Simulation summary

rev-vdW-DF2 gives the band of the C-H stretch of CH3 bonded to C (mixed with the antisymmetric C-H stretch of CH2 bonded to C and Zn; one mode per cell) at the reacting site after the step Hf-O-H* + ZnEt2 → Hf-O-ZnEt* + C2H6 (earlier: HfCl4 binds at O-H and loses Cl as HCl, then H2O replaces the grafted group's Cl with OH, releasing HCl (three times)) on α-cristobalite SiO2(101) surface with 4.9 single silanol groups per nm² (1.6 nm² cell) (remark: the product may have lower forms) a d_avg of the bonds involved in the stretching mode of 1.103 Å.